GGA-PBE run on chalcopyrite AgInSe2 in I-42d, (110) surface, 8.8 Å film finished: surface energy per unit area = 0.27 J m-2
PBEsol+D3(BJ) run on SiO2 in Cc, (010) surface, 12.8 Å film finished: E_vac − E_CBM = 4.12 eV [measured: SiO2 (phase not stated): electron affinity = 0.9 eV]
PET-OMAD-S+D3(BJ) (machine-learned potential) run on ordered Mg0.375Cd0.625S in Pm finished: Voigt–Reuss–Hill shear modulus = 15.42 GPa, Young's modulus (Voigt–Reuss–Hill average) = 42.77 GPa, frequency of the highest optical mode at Γ in the computed cell = 383.1 cm⁻¹, isotropic Poisson ratio (VRH) = 0.387, longitudinal acoustic velocity (polycrystalline average) = 4.574 km/s, isotropic aggregate V_S = 1.967 km/s
LDA run on Hf2ZrS5Te in P3m1, neutral Te vacancy, 36-atom cell, from the pure elements (remark: doubtful: it includes the strain energy of another functional's geometry) finished: defect formation energy = 2.92 eV